According to r2SCAN meta-GGA, an added Cr atom in a-SiN:H (H content 20 at.%) (charge +3, mean over cells' lowest sites) (remark: this method missed its lab check; the glass is a bond-switching model; the guest binds to a flaw of the glass in some cells) has a nearest-neighbor distance of Cr of 1.84 Å.